First-principles data

Q: What does r2SCAN give for neutral V_Ga (site 1 of 3) in a sheet of ordered In0.25Ga0.75Se (32-atom supercell, referenced to the pure elements)?
A: The energy of formation is 2.17 eV.

Task: estimate the r2SCAN result for neutral V_Sc in LaY2ScIn4 (#166) (32 atoms per supercell).
Answer: average outward movement of the atoms coordinating the defect site -0.047 Å and maximum displacement of a host atom from its unrelaxed position 0.086 Å

Task: estimate the r2SCAN result for W substituting for Ti in L12 TiPd3 (Pm-3m) (1 in 8).
Answer: DOS within ~0.4 eV of EF 0.986 states/eV per atom

Task: estimate the SCAN result for the (11-20) AgBr3 surface (#166) (film thickness 4.2 Å) (remark: doubtful: it includes the strain energy of another functional's geometry).
Answer: surface energy per unit area 0.08 J/m^2

Q: What does HSE06 give for the (010) surface of GaAlB2P4 (Cm) (7.0 Å film)?
A: The calculated direct gap Eg,dir is 1.693 eV.

Q: What does HISS give for a (100) film of YPd2Au8 (about 7 Å thick (on the ordered crystal's own axes))?
A: The work function is 4.83 eV.

Q: What does HSE06 give for Te substituting for O in wurtzite ZnO (P63mc) (1 in 24)?
A: The energy of substitution is 4.38 eV.

Q: What does HSE06 give for the (11-20) MgLuAlO4 surface (#160) (film thickness 6.7 Å)?
A: The electron affinity is 1.69 eV.